Task: estimate the RPBE//rev-vdW-DF2 result for MoO2Br2 adsorbed on Si-terminated hexagonal MoSi2(10-11) (remark: the same calculation in rev-vdW-DF2 missed its lab check on binding energies).
Answer: harmonic Gibbs free energy of adsorption at 10 Pa and 200 °C -0.15 eV, harmonic Gibbs free energy of adsorption at 10 Pa and 300 °C 0.14 eV and harmonic Gibbs free energy of adsorption at 10 Pa and 400 °C 0.43 eV

Task: estimate the RPBE//rev-vdW-DF2 result for H2 adsorbed on Ni-terminated δ-Ni2Si(100) (axes b < a < c) (remark: the same calculation in rev-vdW-DF2 missed its lab check on binding energies).
Answer: harmonic Gibbs free energy of adsorption at 10 Pa and 200 °C 0.61 eV, harmonic Gibbs free energy of adsorption at 10 Pa and 300 °C 0.80 eV and harmonic Gibbs free energy of adsorption at 10 Pa and 400 °C 0.99 eV

Task: estimate the r2SCAN+rVV10//rev-vdW-DF2 result for Al(CH3)2Cl/Ru(0001) (remark: the same calculation in rev-vdW-DF2 missed its lab check on binding energies; some starts fell apart, so it may be short-lived).
Answer: harmonic Gibbs free energy of adsorption at 10 Pa and 200 °C -0.96 eV, harmonic Gibbs free energy of adsorption at 10 Pa and 300 °C -0.68 eV and harmonic Gibbs free energy of adsorption at 10 Pa and 400 °C -0.40 eV

Q: What does r2SCAN+rVV10//rev-vdW-DF2 give for HCHO on Ni/Si-terminated NiSi(111) (remark: the same calculation in rev-vdW-DF2 missed its lab check on binding energies)?
A: The harmonic Gibbs free energy of adsorption at 10 Pa and 200 °C is -1.19 eV, the harmonic Gibbs free energy of adsorption at 10 Pa and 300 °C is -0.93 eV and the harmonic Gibbs free energy of adsorption at 10 Pa and 400 °C is -0.67 eV.

Task: estimate the rev-vdW-DF2 result for AlClI2 on Al/Sc-terminated Al3Sc(111) (remark: this method missed its lab check on binding energies).
Answer: harmonic Gibbs free energy of adsorption at 10 Pa and 200 °C -1.00 eV, harmonic Gibbs free energy of adsorption at 10 Pa and 300 °C -0.73 eV and harmonic Gibbs free energy of adsorption at 10 Pa and 400 °C -0.47 eV

Q: What does RPBE//rev-vdW-DF2 give for CO on Al-terminated Al3Ta(110) (remark: the same calculation in rev-vdW-DF2 missed its lab check on binding energies)?
A: The harmonic Gibbs free energy of adsorption at 10 Pa and 200 °C is 0.65 eV, the harmonic Gibbs free energy of adsorption at 10 Pa and 300 °C is 0.88 eV and the harmonic Gibbs free energy of adsorption at 10 Pa and 400 °C is 1.11 eV.

Task: estimate the rev-vdW-DF2 result for HCOOH/Mo(321) (remark: this method missed its lab check on binding energies).
Answer: harmonic Gibbs free energy of adsorption at 10 Pa and 200 °C -0.49 eV, harmonic Gibbs free energy of adsorption at 10 Pa and 300 °C -0.23 eV and harmonic Gibbs free energy of adsorption at 10 Pa and 400 °C 0.03 eV

Q: What does r2SCAN+rVV10//rev-vdW-DF2 give for CH3OH adsorbed on Al-terminated γ-TiAl(110) (remark: the same calculation in rev-vdW-DF2 missed its lab check on binding energies; the slab's lower magnetic state isn't used)?
A: The harmonic Gibbs free energy of adsorption at 10 Pa and 200 °C is 0.36 eV, the harmonic Gibbs free energy of adsorption at 10 Pa and 300 °C is 0.59 eV and the harmonic Gibbs free energy of adsorption at 10 Pa and 400 °C is 0.82 eV.

Q: What does rev-vdW-DF2 give for C2H4 on Si/Ti-terminated Ti5Si3(0001) (remark: this method missed its lab check on binding energies; the program warned about an electronic state)?
A: The harmonic Gibbs free energy of adsorption at 10 Pa and 200 °C is -0.73 eV, the harmonic Gibbs free energy of adsorption at 10 Pa and 300 °C is -0.47 eV and the harmonic Gibbs free energy of adsorption at 10 Pa and 400 °C is -0.21 eV.

Task: estimate the rev-vdW-DF2 result for AlH2F on Al-terminated RuAl(100) (remark: this method missed its lab check on binding energies).
Answer: harmonic Gibbs free energy of adsorption at 10 Pa and 200 °C -1.03 eV, harmonic Gibbs free energy of adsorption at 10 Pa and 300 °C -0.76 eV and harmonic Gibbs free energy of adsorption at 10 Pa and 400 °C -0.49 eV

Q: What does optB88-vdW//rev-vdW-DF2 give for O2/C49-TiSi2(021) (Si-terminated, a < c < b) (remark: the same calculation in rev-vdW-DF2 missed its lab check on binding energies; some starts fell apart, so it may be short-lived)?
A: The harmonic Gibbs free energy of adsorption at 10 Pa and 200 °C is -1.67 eV, the harmonic Gibbs free energy of adsorption at 10 Pa and 300 °C is -1.43 eV and the harmonic Gibbs free energy of adsorption at 10 Pa and 400 °C is -1.19 eV.

Q: What does r2SCAN+rVV10//rev-vdW-DF2 give for CH3NCH2 adsorbed on Si-terminated TaSi2(10-12) (remark: the same calculation in rev-vdW-DF2 missed its lab check on binding energies)?
A: The harmonic Gibbs free energy of adsorption at 10 Pa and 200 °C is -0.67 eV, the harmonic Gibbs free energy of adsorption at 10 Pa and 300 °C is -0.39 eV and the harmonic Gibbs free energy of adsorption at 10 Pa and 400 °C is -0.11 eV.

Q: What does optB88-vdW//rev-vdW-DF2 give for Si(CH3)3(OCH(CH2N(CH3)2)(CH3)) adsorbed on Ni(111) (remark: the same calculation in rev-vdW-DF2 missed its lab check on binding energies)?
A: The harmonic Gibbs free energy of adsorption at 10 Pa and 200 °C is -0.15 eV, the harmonic Gibbs free energy of adsorption at 10 Pa and 300 °C is 0.15 eV and the harmonic Gibbs free energy of adsorption at 10 Pa and 400 °C is 0.46 eV.

Q: What does optB88-vdW//rev-vdW-DF2 give for ZnF2/W(110) (remark: the same calculation in rev-vdW-DF2 missed its lab check on binding energies; an adsorbate has partly split; some starts fell apart, so it may be short-lived)?
A: The harmonic Gibbs free energy of adsorption at 10 Pa and 200 °C is -1.67 eV, the harmonic Gibbs free energy of adsorption at 10 Pa and 300 °C is -1.45 eV and the harmonic Gibbs free energy of adsorption at 10 Pa and 400 °C is -1.23 eV.

Q: What does optB88-vdW//rev-vdW-DF2 give for Hhfac adsorbed on Rh(211) (Hhfac: hexafluoroacetylacetone (enol)) (remark: the same calculation in rev-vdW-DF2 missed its lab check on binding energies)?
A: The harmonic Gibbs free energy of adsorption at 10 Pa and 200 °C is -0.78 eV, the harmonic Gibbs free energy of adsorption at 10 Pa and 300 °C is -0.47 eV and the harmonic Gibbs free energy of adsorption at 10 Pa and 400 °C is -0.18 eV.

Task: estimate the optB88-vdW//rev-vdW-DF2 result for cyclo-C(CHCH3)CHCHCHCH/IrAl(110) (Al/Ir termination) (remark: the same calculation in rev-vdW-DF2 missed its lab check on binding energies).
Answer: harmonic Gibbs free energy of adsorption at 10 Pa and 200 °C -0.76 eV, harmonic Gibbs free energy of adsorption at 10 Pa and 300 °C -0.46 eV and harmonic Gibbs free energy of adsorption at 10 Pa and 400 °C -0.17 eV